1. SiBr3I adsorbed on Si-terminated hexagonal MoSi2(10-11): rev-vdW-DF2 ΔZPE of adsorption 0.02 eV, net adsorbate charge (Bader partitioning of the electron density) 0.00 e, adsorbate-induced work function change, one adsorbate per 1.07 nm² -0.22 eV, highest harmonic wavenumber of the adsorbate 464 cm⁻¹
2. MoO2 adsorbed on Mo(111): rev-vdW-DF2 ΔZPE of adsorption 0.04 eV, net adsorbate charge (Bader partitioning of the electron density) -1.50 e, adsorbate-induced work function change, one adsorbate per 1.2 nm² 0.09 eV, highest harmonic wavenumber of the adsorbate 551 cm⁻¹